Within GGA-PBEsol, the V$_{2}$Al$_{3}$ (001) surface (P4$_{1}$32) (film thickness 10.0 Å) is found to have a WF of 4.24 eV.

Ti4V2Co5Ir (Cm) was studied in PET-OMat-S (machine-learned potential), where its compression modulus equals 174 GPa.

CoNi2Si6 (C2/m) was studied in r²SCAN, where its theoretical energy gap equals 0.00 eV.

A sheet of Ag2BrCl3 (Pm) (5 layers) was studied in rVV10 (remark: doubtful), where its WF equals 7.00 eV.